Simulation summary

Compound, Symmetry, Functional, Remark, Magnetic moment [μB per atom]
CrO3, Pm-3m, r2SCAN, not the ground state, 0.0